| Formula | System | Functional | Remark | Surface stress f along the 5.11 Å cell axis (f > 0 for tension) [N/m] | τ_⊥ (surface stress normal to the 5.11 Å cell edge, tension positive) [N/m] | Magnitude of the surface stress f_xy (x along the 5.11 Å cell edge) [N/m] |
|---|---|---|---|---|---|---|
| isolated slab with 6 metal-atom layers built from bulk P21/c Hf0.5Zr0.5O2 in the (001) orientation | Hf and Zr in alternate planes, with 4 H2O taken up on each face per 27 Å² cell | r²SCAN+rVV10 | not checked against measurements | -0.98 | -2.00 | 0.42 |